DFT results

HfZr2S6 (No. 162) by PET-OMAD-S+D3(BJ) (machine-learned potential) => excess enthalpy over a mechanical mixture of P-3m1 HfS2 and P-3m1 ZrS2 0.425 meV/atom